DFT results

Formula & Symmetry & System & Theory & Remark & Result \\
\hline
Cl substituting for Co at the Σ11 (113)[1-10] symmetric tilt grain boundary in fluorite CoSi2 & - & one solute atom per 0.94 nm² & GGA-PBEsol & not checked against measurements; the fracture surfaces are metastable & Rice-Wang change in work of separation per solute atom, solute at its most stable site on either fracture surface (negative if embrittling) -4.33 eV \\
InGaZnO4 (amorphous, low density, 5.24 g/cm³) & - & Zn atom (bonded to 4 O; 3.91 Å from the defect) at interstitial H (charge -1; as H on metal; nearest metals Zn at 1.7 Å, Zn at 1.8 Å, Ga at 3.3 Å, In at 3.5 Å and In at 3.6 Å) & r²SCAN & not checked against measurements; a learned potential made the glass; usually not the lowest form at this charge; includes a lasting rearrangement of the glass; without the cell's charged background, about 0.2 eV higher per unit of positive charge; with the core hole its sign may differ & Zn 1s binding energy shift in the initial-state approximation, relative to the Zn mean in the pristine film 0.17 eV; Zn 1s binding energy shift in the initial-state approximation, relative to the same atom without the defect -0.22 eV \\
(111) surface of silicon with one H atop every top-layer Si atom & - & etch step (*Si)GeHF2 + H2O(g) → *SiH + GeHF2(OH)(g) (H2O breaking the last Ge-Si back bond), in-plane supercell area: 1.15 nm2 & RPBE//r2SCAN+rVV10 & r2SCAN+rVV10 missed its lab check on barriers & forward activation barrier starting from the adsorbed reactant 1.82 eV; TS energy relative to separated reactants 1.95 eV; barrier for the reverse step, starting from the adsorbed products 1.84 eV; overall barrier including desorption (largest rise from any state to a later one) 1.95 eV \\
F⁻-induced Si–N bond scission in Si(NHSiH3)2(NH2)-NH2 (a cluster representing silicon nitride) in water & - & explicit solvation by 3 further H2O, 1 mol dm⁻³ etchant, by an associative mechanism & DLPNO-CCSD(T)/CBS//B3LYP-D4 plus ωB97M-V/SMD solvation & this method missed its lab check; the change with temperature is unreliable; ωB97M-V's Si-N barriers are far below those from measured etch rates & log10 of the Eyring rate constant per bond (s⁻¹) at 80 °C and 1 M etchant 1.5 \\
an isolated pair of neutral Sc and Ni atoms & - & lowest electronic state found, relative to the separate atoms & scalar-relativistic r2SCAN & not checked against measurements & interatomic potential at 0.2 Å 10899.3 eV; interatomic potential at 0.25 Å 6659.1 eV; interatomic potential at 0.3 Å 4266.4 eV; interatomic potential at 0.35 Å 2874.2 eV; interatomic potential at 0.4 Å 2029.9 eV; interatomic potential at 0.45 Å 1481.4 eV \\
amorphous In-Ga-Zn oxide (In:Ga:Zn = 1:1:4) & - & O atom (neighbours Ga at 1.87 Å (which has 4 O), Zn at 1.95 Å (4 O), Zn at 2.03 Å (5 O), Zn at 2.20 Å (5 O); 3.74 Å from the defect) at an O vacancy (charge +2; the missing O was bonded to 1 In, 1 Ga and 1 Zn; nearest metals Ga at 1.9 Å, In at 2.1 Å, Zn at 2.3 Å, Zn at 3.2 Å and Zn at 3.3 Å) & LAK with a full core hole on r2SCAN geometries & such values missed their lab check; a learned potential made the glass; includes a lasting rearrangement of the glass & O K-edge XANES onset shift (same atom, with defect minus without) 0.52 eV; O K-edge XAS centroid shift vs. the same atom in the defect-free structure -0.26 eV \\
Cl substituting for Si at the (131) twin boundary in C54 TiSi2 & - & one solute atom per 0.73 nm², with a the shortest axis and c the longest & r²SCAN & not checked against measurements & Rice-Wang embrittlement energy per solute atom, signed negative for embrittlers and positive for cohesion enhancers, solute not redistributed after cleavage -2.81 eV; ΔW_sep (solute at its as-cleaved surface site) -0.62 J m-2; as-cleaved fracture-surface segregation energy relative to substitutional solute in bulk TiSi2 (negative = attractive) -3.17 eV \\
aqueous cleavage of the Al-O bond of Al(OH)2(H2O)-OSi(OH)3 (a cluster model of a silicate of Al) by water & - & hydrolysis in pure H₂O, 3 explicit waters in addition to the reactants & DLPNO-CCSD(T)/CBS//B3LYP-D4 plus ωB97M-V/SMD solvation & this method missed its lab check; the metal has fewer neighbors than in many solids, so may react far more easily than its film; the metal may hold too few waters; ωB97M-V's barriers on metals are below measured ones; forms with a further bridge, which can be much lower, were left out & activation free energy at 25 °C (largest rise from the reactants or any earlier minimum) 43.8 kJ/mol; log10(k_Eyring/s⁻¹) per bond at 25 °C in pure water 5.1 \\
gold & Fm-3m & brittle cleavage along a (111) sheet of Sn solutes occupying Au lattice sites, tin sheet concentration 3.39/nm², equivalent to 1 in every 4 primitive planar cells, neutral supercell, split at an interlayer distance of 2.38 Å & r²SCAN & - & cohesive stress at a rigid separation of 0.25 Å 8.58 GPa; cohesive stress at a rigid separation of 0.45 Å 9.70 GPa; cohesive stress at a rigid separation of 0.65 Å 9.09 GPa; cohesive stress at a rigid separation of 0.9 Å 7.61 GPa; cohesive stress at a rigid separation of 1.4 Å 4.66 GPa; cohesive stress at a rigid separation of 2.2 Å 1.84 GPa \\
bare Ru(0001) & - & reaction HfI4 → HfI3* + I* at a full inhibitor layer of pyridine (bound by pyridine → pyridine*; 2.5 per nm²), less one molecule per cell,, 1.57 nm² cell & rev-vdW-DF2//r2SCAN+rVV10 & not checked against measurements; other bonds change too; the inhibitors move aside, over an unknown barrier & TS energy relative to separated reactants -3.33 eV; E_TS − E_IS, with the adsorbed state as initial state (IS) 0.18 eV; inhibitor-induced shift in transition-state energy (inhibited minus uninhibited surface, each at its best site) 1.60 eV; ΔE_rxn (separated reactants → adsorbed products) -3.41 eV \\
AlN (wurtzite), Zr content 6.25% of cation sites, compensating cation vacancies 2.08% of cation sites & - & (0001) film, equibiaxial strain +3%, one SQS realization, cell contents Al44Zr3N48 & r2SCAN+rVV10 & - & average volume per cation 22.05 Å^3; lattice parameter ratio c/a 1.493; internal parameter u averaged over the cell 0.3986; (σ_xx + σ_yy)/2 with z along the plane normal, tensile positive 11.4 GPa \\
electron-induced dipolar dissociation of gaseous SnF2(NH2)2 into F⁻ and SnF(NH2)2⁺ & - & - & ωB97M-V//ωB97X-D3(BJ) & not checked against measurements & 0 K thermochemical limit for the reaction 9.10 eV \\
Ni2In3 & P-3m1 & (0001) single crystal, in-plane transport perpendicular to [11-20], fully diffuse surface scattering (p = 0) & r2SCAN + a Boltzmann size-effect model & not checked against measurements; its bulk resistivity comes from a calculation that missed its lab check & 295 K resistivity of a 5 nm-thick film 17.2 uOhm cm; 295 K resistivity of a 10 nm-thick film 11.9 uOhm cm; 295 K resistivity of a 20 nm-thick film 9.02 uOhm cm \\
gaseous HfCl(OEt) & - & name: chloro(ethoxo)hafnium & binary-encounter-Bethe (BEB) theory on Hartree-Fock orbitals with an ωB97M-V threshold & not checked against measurements; Hartree-Fock's electronic state may differ from DFT's; the spin-orbit correction may lower a closed shell slightly too much & maximum total electron-impact ionization cross section 14.5 Å²; electron ionization (EI) cross-section peak energy 71 eV \\
excess Rh atom in non-crystalline Ti47N33O20 & - & atom relaxed after insertion at the largest voids, unweighted mean over sites & r²SCAN & not checked against measurements; a learned potential made the glass; the glass settled further at some sites & solution energy relative to bulk Rh 1.01 eV \\
gaseous AlF(C2H5)2 & - & - & HSE06-D3(BJ)//r2SCAN+rVV10 & only r2SCAN+rVV10 has a lab check's verdict & association energy of two monomers per dimer, negative if bound -1.92 eV \\
beta-silicon nitride & - & Zr-on-Si substitution (ZrSi), charge state 0, defect concentration 1×10²⁰ cm⁻³, orientational average & HSE06 (partly with r2SCAN force constants) + T-matrix and Boltzmann transport & the same calculation in r2SCAN missed its lab check; may not be converged in the phonon mesh; this method makes the pure crystal's conductivity far too high & additional thermal resistivity at 300 K 9.9 m K/kW \\
gaseous 4-methylamino-3-penten-2-one (Hacnac) & - & C atom (bonded to 3 H and N), isolated molecule & PBEsol ΔSCF on r2SCAN+rVV10 geometries & - & C 1s ionization potential (IP, relative to vacuum, aligned to one experimental line) 291.94 eV; XPS chemical shift of C 1s vs. C bonded to 4 H in CH4(g) 1.10 eV \\
pristine RuAl(110) & - & surface Ru atom (bonded to 6 Al and 4 Ru, and to C and Mg of the adsorbate; 0.2 Å above the adsorbate-free surface's top heavy atom; one of 2 alike) beside intact adsorbed MgCp2, θ = 1.00 nm⁻² & r2SCAN+rVV10 & partly dissociated, with a bond stretched by over 18%; at best metastable, as a reacted form is lower & shortest Ru–Al bond length 2.59 Å; largest bonded Ru–Al distance 2.75 Å; shortest Ru–Ru bond length 2.75 Å; Ru-Ru bond length (max) 3.20 Å; Ru–C(ads) bond length 2.30 Å; Ru–Mg(ads) bond length 2.71 Å \\
Ge(111):H & - & reaction SnH4(g) + H* → SnH3* + H2(g) (exchange with a surface group; the two bonds swap partners) at a surface Ge atom, 1.25 nm² simulation cell & transition-state theory on HSE06-D3(BJ)//r2SCAN+rVV10 with a ωB97M-V cluster correction & not checked against measurements & log10 r (r in s⁻¹ per free site), from the gas phase at 1 Torr and 300 °C -13.8; log10 r (r in s⁻¹ per free site), from the gas phase at 1 Torr and 400 °C -11.2; log10 r (r in s⁻¹ per free site), from the gas phase at 1 Torr and 500 °C -9.3; log k (base 10, s⁻¹) referenced to the adsorbed state, T = 300 °C -6.3; log k (base 10, s⁻¹) referenced to the adsorbed state, T = 400 °C -3.5; log k (base 10, s⁻¹) referenced to the adsorbed state, T = 500 °C -1.4 \\
gaseous SiH2Cl⁻ & - & singlet, anion of: chlorosilyl radical & ωB97X-D3(BJ) & - & harmonic frequency ω_1 (of 6 modes, lowest first) 377 cm^-1; harmonic frequency ω_2 (of 6 modes, lowest first) 702 cm^-1; harmonic frequency ω_3 (of 6 modes, lowest first) 754 cm^-1; harmonic frequency ω_4 (of 6 modes, lowest first) 979 cm^-1; harmonic frequency ω_5 (of 6 modes, lowest first) 1945 cm^-1; harmonic frequency ω_6 (of 6 modes, lowest first) 1957 cm^-1 \\
4H-SiC & P63mc & Ag on Si's site, on the hexagonal site of Si, net spin 2 μB at charge +1 and 3 μB at charge 0 & DD-r2SCAN & such barriers missed their lab check, and real ones can be far lower & classical h⁺ capture barrier (CCD curve crossing, q_initial = 0) 0.06 eV; E_b (Marcus), hole capture, q = 0 0.05 eV \\
diplatinum silicide & I4/mmm & Pt-rich by 0.2 at.% & PBEsol + transition-state theory with r2SCAN vibrations & the same calculation in r2SCAN missed its lab check on diffusion in compounds; a lower path may exist & E_a(D_f.u., ∥ c, 300 °C) for net transport of whole formula units, non-tracer 3.19 eV; lg(D_∥c/(cm²/s)) for net, non-tracer transport of complete formula units, T = 100 °C -44.3; lg(D_∥c/(cm²/s)) for net, non-tracer transport of complete formula units, T = 300 °C -29.3; lg(D_∥c/(cm²/s)) for net, non-tracer transport of complete formula units, T = 400 °C -25.1 \\
electron-attachment-induced cleavage of vapor-phase SnFCl3 into neutral SnCl3 and the atomic fluorine anion & - & - & r2SCAN-D4//ωB97X-D3(BJ) & not checked against measurements & 0 K thermochemical limit for the reaction 1.24 eV \\
the gas-phase reaction CH3CH2OH + Si(OH)3(Si(OH)3) → SiH(OH)3 + Si(OH)3(OCH2CH3) & - & second reactant: a molecular model of an oxygen vacancy, which is an Si-Si bond; surface modeled: silica & transition-state theory with Eckart tunneling on r2SCAN-D4//ωB97X-D3(BJ) & not checked against measurements & decadic logarithm of the reaction rate constant in cm³ per molecule per second at 100 °C in the high-pressure limit -28.9; decadic logarithm of the reaction rate constant in cm³ per molecule per second at 200 °C in the high-pressure limit -26.2; decadic logarithm of the reaction rate constant in cm³ per molecule per second at 300 °C in the high-pressure limit -24.4; decadic logarithm of the reaction rate constant in cm³ per molecule per second at 400 °C in the high-pressure limit -23.1 \\
SiO2(101) (α-cristobalite, single SiOH: 4.9 nm⁻²) & - & O atom (in C4H8O; bonded to C, and to Si of the surface) of reacted butanal (turned into C4H9O2 (with OH from the slab, on Si)), θ = 0.61 nm⁻² & HSE06 ΔSCF on r2SCAN+rVV10 geometries & not checked against measurements; other products may be lower & core-level O 1s binding-energy shift (relative to O bonded to C in gaseous butanal) -0.44 eV \\
NO adsorbate layer on the Si termination of TiSi(210) (axis convention b < c < a) & - & periodic surface cell of 0.97 square nanometres & rev-vdW-DF2 & the surface itself rearranges; at best metastable in rev-vdW-DF2; lies above a mixture of thinner and denser layers in rev-vdW-DF2 & work function for an areal density of 8.2 adsorbates per nm² 5.92 eV; average Bader charge per adsorbate at a coverage of 8.2 nm⁻² -1.71 e; work function for an areal density of 10.3 adsorbates per nm² 6.01 eV; average Bader charge per adsorbate at a coverage of 10.3 nm⁻² -1.52 e \\
wurtzite AlN co-doped with Mg (8.33% of cation sites) and Ge (8.33% of cation sites) & - & zero pressure, one Al40Mg4Ge4N48 SQS, single-domain state & r²SCAN & the same calculation in r2SCAN+rVV10 missed its lab check & piezoelectric charge constant d33 5.1 pm/V; piezoelectric charge constant d31 -2.1 pm/V; piezoelectric charge constant d15 -2.7 pm/V; effective thin-film piezoelectric constant d33,f, clamped in plane, along c 3.93 pm/V \\
adsorbed CH3CHCHC on Sc–Si-terminated ScSi(010) (lattice constants ordered c < a < b) & - & - & rev-vdW-DF2 & the program warned about an electronic state & q_Bader(ads) -1.93 e; work function change upon adsorption at one adsorbate per 1.16 nm² 0.14 eV; largest harmonic frequency of the adsorbed species 3010 cm^-1 \\
isolated Zr atom on unsupported graphene with a divacancy whose rim has 4 C sites occupied by N & - & - & rev-vdW-DF2 on r2SCAN+rVV10 geometries & not checked against measurements; leaving the opening costs more & penetration barrier through the sheet from the landing site 1.39 eV \\
CsCl-type RuSi(110) slab with one W-for-Ru substitution 2.2 Å below its Ru/Si-terminated surface & - & - & r2SCAN+rVV10 on rescaled rev-vdW-DF2 geometries & the same calculation in rev-vdW-DF2 missed its lab check on pure metals & substitution energy of W for Ru relative to bulk W and bulk Ru 2.37 eV; E_seg (vs. equivalent site 4.2 Å deep, negative when this site is preferred) 0.35 eV \\
m-hafnium oxide & - & Mn in an interstitial position (Mn_{i}), chemical potentials referenced to the elemental phases & HSE & a lower state may be missing; a hybrid suits this metal reservoir poorly; not checked against measurements & ΔE_f(q = 0) with the Fermi energy at the VBM 4.29 eV; ΔE_f(q = -1) with the Fermi energy at the VBM 9.36 eV \\